Calculated properties

[HSE06 ΔSCF on r²SCAN+rVV10 geometries] ZrO2(-111) (monoclinic, hydroxylated, bridging OH at 4.5 nm⁻²), N atom (in C6H17HfN2O; bonded to 2 C and Hf, and to Zr of the surface) of the adsorbed product of the step O-Hf(NEtMe)3* + H2O → O-Hf(NEtMe)2(OH)* + HNEtMe (earlier: Hf(NEtMe)4 binds at O-H and loses NEtMe as HNEtMe), coverage = 0.75/nm2 (remark: not checked against measurements; the product may have lower forms): nitrogen 1s core-level shift (CLS) from the N site with 2 C and one Hf as nearest neighbours in an isolated Hf(NEtMe)4 molecule = -0.22 eV
[r²SCAN+rVV10] aminated (001) surface of monoclinic HfO2 with 3.8 bridging NH2 and 3.8 bridging OH groups per nm², surface Hf atom (bonded to 6 O; 1.7 Å below the adsorbate-free surface's top heavy atom) beside intact adsorbed hexafluoroacetylacetone (enol), coverage = 0.95/nm2 (remark: the surface is metastable, as it has a lower form; at best metastable, as a reacted form is lower; a bond of the surface opens): min. Hf-O bond distance = 1.99 Å, Hf-O bond length (max) = 2.21 Å
[optB88-vdW//rev-vdW-DF2] SiH3Cl adsorbate on Si-terminated TaSi2(10-12) bearing 6.5 I atoms nm⁻², simulation cell of 1.53 nm² in the surface plane (remark: the same calculation in rev-vdW-DF2 missed its lab check on clean surfaces; the surface itself rearranges; an adsorbed state may be short-lived): Ead (negative = bound) = -0.34 eV
[rev-vdW-DF2] the reaction CH3O* + NH3* → CH3OH* + NH2* on Hf/N-terminated HfN(100): TS N···H distance (bond cleavage) = 3.86 Å, d(O–H) at the transition state for the incipient bond = 0.97 Å, abs(ν_imag) at the TS, rigid slab = 323 1/cm, net charge on the adsorbate at the saddle point (Bader partitioning) = -0.71 e, change in forward activation energy on including zero-point energy = -0.05 eV
[DFT (r2SCAN)] oxygen interstitial near the heterointerface of an amorphous Al2O3 film on amorphous SiO2, d = 4.7 Å from interface 1 into a-Al2O3, first shell: 2 Al / 1 O (charge +1), 3 Al (charge -2) (remark: one site in one model; shallow levels aren't counted; includes a wider rearrangement of the stack; the defect moves or rebonds away from this site; its depth differs with its charge): stable charge state at the a-Al2O3 VBM = 0.00 e, stable charge q with the Fermi energy at the amorphous Al2O3 conduction-band edge = -2 e
[r²SCAN on HSE06 geometries] HfZrO4 (Pc), C on O's site next to Sc on Hf's site, polar orthorhombic phase, Hf and Zr in alternate (001) planes, charge +2, spin 1/2, on the O site with 1 Hf and 2 Zr at a mean 2.11 Å, about C1 symmetry, nucleus: Hf with 7 O at 2.02 to 2.30 Å and 1 C at 2.66 Å, 2.66 Å from the atom with the most spin: spin density integrated over the atom's Voronoi cell = 0.000 electrons
[DFT (LDA)] perovskite modification of PbTiO3, (111) epilayer, biaxial strain 0%, SG Cm (remark: not checked against measurements): energy cost of straining the stress-free cell = 12.3 meV per formula unit, mean in-plane stress σ∥ (tension positive) = 1.2 GPa
[B2GP-PLYP-D3(BJ)//ωB97X-D3(BJ)] gas-phase ion-pair formation e⁻ + NbCl5(NHMe2) → NbCl5⁻ + HNMe2⁺ + e⁻ (remark: not checked against measurements): thermochemical threshold at 0 K = 6.38 eV
[HSE06 on r²SCAN geometries] amorphous In-Ga-Zn-O (In:Ga:Zn = 2:1:1), Zn atom (bonded to 4 O; 2.69 Å from the defect) at an O vacancy holding one H (charge -1; as H on metal; the missing O was bonded to 2 In and 1 Ga; nearest metals In at 2.0 Å, In at 2.1 Å, Ga at 2.1 Å, Zn at 2.7 Å and Zn at 3.2 Å) (remark: such values missed their lab check; a learned potential made the glass; it may ionize in a larger cell; metals trap two of the electrons, and in HSE06 such forms are almost never as stable as charge +1): ⁶⁷Zn quadrupole coupling C_Q (eQV_zz/h) = -23.8 MHz
[LDA on r²SCAN+rVV10 geometries] free-standing (-111) slab of monoclinic (P21/c) ZrO2 with 6 cation layers, 2 H2O adsorbed on each face and 2 La for Zr with 1 V_O, all per 44 Å² cell, dopants in the first cation plane at a face (remark: not checked against measurements; includes a lasting rearrangement of the host; sensitive to the arrangement of H): change in the vacuum level difference across the slab relative to the undoped slab (surface closer to the dopants minus surface farther away) = -0.29 eV
[DD-r²SCAN] alpha-aluminum(III) oxide (R-3c, No. 167), Ag_Al, spin-polarized, total moment 0 μB at charge state +2 and 1 μB at charge state +1 (remark: a lower electronic state was found; such barriers missed their lab check, and real ones can be far lower): classical thermal barrier for hole capture from the 1D configuration-coordinate model, starting charge state +1 = 0.04 eV, Marcus hole-capture barrier, q = +1 = 0.02 eV
[DD-PBE0 on HSE06 geometries] 2H-aluminium nitride, Ti_Al-Sc_Al associate, charge -1, spin 1, about Cs symmetry, nucleus: Al with 4 N at 1.81 to 1.91 Å, 3.18 Å from the atom with the most spin, mean of 2 alike: ²⁷Al quadrupolar coupling constant = -4.01 MHz, spin density integrated over the atom's Voronoi cell = 0.009 electrons
[DFT (r2SCAN)] amorphous GaZnO_x (Ga/Zn = 5/1), O atom (bonded to 2 Ga and 1 Zn; 2.76 Å from the defect) at interstitial H (charge -1; as a hydroxyl; nearest metals Ga at 2.4 Å, Ga at 2.5 Å, Ga at 2.6 Å, Ga at 2.6 Å and Ga at 2.9 Å) (remark: not checked against measurements; a learned potential made the glass; metals trap two of the electrons; includes a lasting rearrangement of the glass; without the cell's charged background, about 0.2 eV higher per unit of positive charge; with the core hole its sign may differ): initial-state O 1s core-level binding energy shift relative to the O average in the defect-free film = -0.02 eV, initial-state O 1s core-level shift (CLS) from the same atom's binding energy in the pristine structure = -0.08 eV
[harmonic transition-state theory on optB88-vdW//rev-vdW-DF2] Ta(NH2)I5* → TaI5* + NH2* on the N-terminated ε-TaN(10-11) surface (remark: the same calculation in rev-vdW-DF2 missed its lab check on barriers; the path may rise further; only an estimate, as no saddle converged; a reactant or product has no intact minimum): log10(kf/s⁻¹) at 200 °C = 9.9, log10(kf/s⁻¹) at 300 °C = 10.4, log10(kf/s⁻¹) at 400 °C = 10.6
[DD-PBE0 on HSE06 geometries] beta-Ga2O3 (C2/m), Fe on Ga's site next to Mg on Ga's site, charge +1, spin 3/2, on the Ga site with 6 O at a mean 2.00 Å and the Ga site with 6 O at a mean 2.00 Å, about C1 symmetry, nucleus: Mg with 6 O at 1.97 to 2.20 Å, part of the defect, 3.08 Å from the atom with the most spin (remark: the ground state is unsure; the sign means little, as η is near 1): CQ(²⁵Mg) = 8.36 MHz
[r²SCAN+rVV10] Si(110) with each topmost Si atom capped by a single H, band of the antisymmetric Si-C stretch of CH3 bonded to Si (mixed with the rock of CH3 bonded to Si; 2 modes per cell) at the reacting site after the step Si-H* + SiMe3(NMe2) → Si-SiMe3* + HNMe2, lateral cell size 1.3 nm² (remark: the product may have lower forms): intensity-weighted ⟨ν̃_harm⟩ = 691 1/cm, harmonic frequency ω of the deuterated analog (D for H) = 545 1/cm
[RPBE] diffusion of Be along the fcc Rh Σ5 (210)[001] symmetric tilt GB (remark: the same calculation in r2SCAN missed its lab check): Em^[001] (Be interstitial/interstitialcy) = 1.59 eV, Em^[1-20] (Be interstitial/interstitialcy) = 2.16 eV
[PBE0-D3(BJ)/SMD//B3LYP-D4] aqueous cleavage of the Sn-O bond of SnF3-OSi(OH)3 (a cluster model of a silicate of Sn) by water, hydrolysis in pure water, 3 additional explicit water molecules (remark: this method missed its lab check; the change with temperature is unreliable; the metal has fewer neighbors than in many solids, so may react far more easily than its film; the metal may hold too few waters; ωB97M-V's barriers on metals are below measured ones; forms with a further bridge, which can be much lower, were left out): log10(k_Eyring/s⁻¹) per bond at 80 °C in pure water = 2.1, log10(k_Eyring/s⁻¹) per bond at 160 °C in pure water = 4.2
[LAK on r²SCAN geometries] ZnTe (space group F-43m) doped with 5.6×10²⁰ cm⁻³ Br occupying 3.12% of the Te sublattice, periodic doping, neutral charge state, lattice vectors held at pristine r2SCAN+rVV10 values, SOC off (remark: not checked against measurements): energy shift on doping of the lowest component of the split conduction band minimum = -0.245 eV, spectral weight of the lowest level formed by splitting of the conduction band edge Ec = 64 %, dopant-induced shift of the second-lowest CBM sublevel = 0.112 eV, spectral weight of the second-lowest level of the split conduction band edge = 33 %
[ωB97M-V//ωB97X-D3(BJ)] product complex of the gas-phase ligand exchange Ru(acac)2(CO)2 + AlH3 → RuH(acac)(CO)2 + AlH2(acac), singlet; acac: acetylacetonate (remark: not checked against measurements): enthalpy relative to the separated reactants at 298 K = -307.6 kJ/mol
[HSE06 on r²SCAN geometries] hexagonal InN (P63mc) in which Sn substitutes for 2.78% of the In (dopant concentration 8.9×10²⁰ cm⁻³), periodically repeated neutral dopants, lattice constants fixed at the undoped r2SCAN values, no SOC (remark: this method missed its lab check): computed bandgap shift of the undoped host with the same number of added electrons and a uniform compensating background = -0.088 eV, increase in the optical gap ΔEg,opt (undoped host, equal electron density in jellium) = 1.678 eV, optical effective mass of the undoped host with the same number of electrons added in a jellium background = 0.381 m0, intraband plasma frequency of the pure host at equal electron doping with a homogeneous neutralizing background = 1.80 eV
[hybrid DFT (HSE06)] N vacancy close to the GaN(1-100)/Si3N4 interface, site in the amorphous Si3N4 film, 1.3 Å off interface 2, CN = 3 (Si) (remark: one site in one model; the defect moves or rebonds away from this site; not converged with the cell's size; this method missed its lab check; includes rebonding): mass-weighted atomic displacement on charge capture or emission, ΔQ (+3/+1) = 12.4 amu^½ Å
[r²SCAN ΔSCF on r²SCAN+rVV10 geometries] (100) surface of Si0.5Ge0.5 with each dimer capped by OH at silicon and H at germanium, the groups alternating sides along the row, O atom (bonded to 2 Si of the surface) of reacted N2O (split into N2 (with no bond to the surface) and O (on Si)), coverage = 0.82/nm2 (remark: one random arrangement of the alloy; other products may be lower): O 1s binding energy (referenced to the vacuum level of the adsorbate-free surface, calibrated to one measured line) = 535.65 eV
[binary-encounter-Bethe (BEB) theory on G0W0 levels//ωB97X-D3(BJ)] gaseous HNsBu2, name: di-sec-butylamine (remark: this method missed its lab check): maximum total ionisation cross section by electron impact = 26.3 Å²
[DFT (r2SCAN)] 1.4×10²¹ cm⁻³ Be-doped GaAlAs2 (P-4m2 host, Al-site dopant fraction 12.5%), ordered alloy, neutral dopants in a periodic supercell, undoped r2SCAN lattice parameters, without SOC (remark: the same calculation in HSE06 missed its lab check): computed band gap change of the undoped host at the same hole concentration in a jellium background = 0.026 eV, optical gap widening in a charged cell of the undoped host with as many holes and a uniform negative background = 0.409 eV, hole effective mass from the plasma frequency (undoped host in jellium, same p) = 0.514 m0, unscreened plasma frequency ħω_p (undoped host, same hole density, compensating jellium) = 1.92 eV
[HSE06 ΔSCF on r²SCAN+rVV10 geometries] hydroxylated anatase TiO2 (001) facet with 4.7 singly coordinated OH groups per nm², surface Ti atom (bonded to 6 O; 1.5 Å below the adsorbate-free surface's top heavy atom) beside intact adsorbed SiHCl3, coverage = 0.78/nm2 (remark: its lab check passed, but had no case like this; the real surface's full reconstruction is left out; its calibration, in a metal, may not carry over; less sure for a transition metal in a compound): Ti 2p3/2 binding energy (referenced to the vacuum level of the adsorbate-free surface, calibrated to one measured line) = 463.63 eV
[HSE06 on r²SCAN geometries] BN in the cubic F-43m structure with 1.56% of the N atoms replaced by S (1.3×10²¹ cm⁻³), periodically repeated neutral dopants, lattice constants fixed at the undoped r2SCAN values, no SOC (remark: not checked against measurements): energy shift on doping of the lowest component of the split conduction band minimum = -0.231 eV, spectral weight of the lowest level formed by splitting of the conduction band edge Ec = 33 %, dopant-induced shift of the second-lowest CBM sublevel = -0.176 eV, spectral weight of the second-lowest level of the split conduction band edge = 66 %
[DFT (r2SCAN)] zirconium disilicide (Cmcm, No. 63), vacancy-assisted Ir migration, on Si's site, paired with a Si vacancy, axes c < a < b (remark: this method missed its lab check): activation energy of diffusion at a fixed vacancy concentration = 1.75 eV
[r²SCAN+rVV10] one adsorbed Sn atom on the bare (110) surface of GaAs, no chemical reaction with the support (remark: this method missed its lab check): single-atom adsorption strength relative to the gas-phase atom (higher = more strongly bound) = 2.66 eV
[rev-vdW-DF2] NH2(ads) on Mo(321) with an initial acetylacetonate coverage of 1.8 per nm², 1.67 nm² cell, acac: acetylacetonate (remark: this method missed its lab check on clean surfaces; the layer has a lower arrangement that the search missed): formation energy ΔEf with respect to gaseous NH3 and H2 = -1.66 eV
[r²SCAN with semicore states] amorphous In-Zn oxide (In:Zn = 1:3), In atom (bonded to 5 O at 2.06 to 2.25 Å), defect-free, quenched sample 7 (remark: such values missed their lab check, which had only other elements; a learned potential made the glass; the sign means little, as η is near 1): ¹¹⁵In quadrupole coupling C_Q (eQV_zz/h) = -121 MHz
[LAK ΔSCF on r²SCAN geometries] amorphous GaZnO_x (Ga/Zn = 1/5), O atom (of a hydroxyl; neighbours Zn at 2.06 Å (which has 5 O), Zn at 2.07 Å (4 O), Zn at 2.10 Å (3 O); H at 0.970 Å; 0.97 Å from the defect) at interstitial H (charge -1; as a hydroxyl; nearest metals Zn at 2.3 Å, Zn at 2.3 Å, Zn at 2.4 Å, Zn at 2.4 Å and Zn at 2.5 Å) (remark: a learned potential made the glass; it may ionize in a larger cell; metals trap two of the electrons, and in HSE06 such forms are almost never as stable as charge +1; includes a lasting rearrangement of the glass; without the cell's charged background, about 0.2 eV higher per unit of positive charge): O 1s core-level binding energy shift relative to the O average in the defect-free film = 0.74 eV